{"compound": "RhIr2Pd", "space_group": "R-3m", "method": "r2SCAN", "remark": "metallic, and in good metals electrons carry most of the heat", "bulk over shear modulus": 1.97, "longitudinal sound speed [km/s]": 5.40, "transverse sound speed [km/s]": 2.97, "mean sound speed [km/s]": 3.31, "Debye temperature [K]": 407, "minimum lattice thermal conductivity [W/(m K)]": 1.1}
{"compound": "Ca7Mg3", "space_group": "C2/m", "method": "r2SCAN", "remark": "metallic, and in good metals electrons carry most of the heat", "bulk over shear modulus": 2.05, "longitudinal sound speed [km/s]": 4.63, "transverse sound speed [km/s]": 2.51, "mean sound speed [km/s]": 2.80, "Debye temperature [K]": 253, "minimum lattice thermal conductivity [W/(m K)]": 0.49}
{"compound": "Sr2InAlS5", "space_group": "Cmc21", "method": "r2SCAN", "bulk over shear modulus": 2.49, "longitudinal sound speed [km/s]": 4.55, "transverse sound speed [km/s]": 2.33, "mean sound speed [km/s]": 2.61, "Debye temperature [K]": 272, "minimum lattice thermal conductivity [W/(m K)]": 0.63}
{"compound": "monocalcium ferrite (CaFe2O4)", "space_group": "Cmcm", "method": "r²SCAN+U", "bulk over shear modulus": 1.97, "longitudinal sound speed [km/s]": 7.92, "transverse sound speed [km/s]": 4.36, "mean sound speed [km/s]": 4.86, "Debye temperature [K]": 656, "minimum lattice thermal conductivity [W/(m K)]": 1.9}
{"compound": "LiWF6", "space_group": "P-1", "method": "r²SCAN+U", "bulk over shear modulus": 0.90, "longitudinal sound speed [km/s]": 2.88, "transverse sound speed [km/s]": 1.93, "mean sound speed [km/s]": 2.10, "Debye temperature [K]": 267, "minimum lattice thermal conductivity [W/(m K)]": 0.68}
{"compound": "La2NiScS5", "space_group": "Cmc21", "method": "r2SCAN", "bulk over shear modulus": 2.04, "longitudinal sound speed [km/s]": 5.35, "transverse sound speed [km/s]": 2.91, "mean sound speed [km/s]": 3.25, "Debye temperature [K]": 351, "minimum lattice thermal conductivity [W/(m K)]": 0.82}
{"compound": "V2NiPd", "space_group": "P4/mmm", "method": "r2SCAN", "remark": "metallic, and in good metals electrons carry most of the heat", "bulk over shear modulus": 2.16, "longitudinal sound speed [km/s]": 5.90, "transverse sound speed [km/s]": 3.15, "mean sound speed [km/s]": 3.52, "Debye temperature [K]": 447, "minimum lattice thermal conductivity [W/(m K)]": 1.2}
{"compound": "Ba2CaAg3Sn4", "space_group": "P-4m2", "method": "r2SCAN", "remark": "metallic, and in good metals electrons carry most of the heat", "bulk over shear modulus": 3.05, "longitudinal sound speed [km/s]": 3.22, "transverse sound speed [km/s]": 1.54, "mean sound speed [km/s]": 1.73, "Debye temperature [K]": 168, "minimum lattice thermal conductivity [W/(m K)]": 0.37}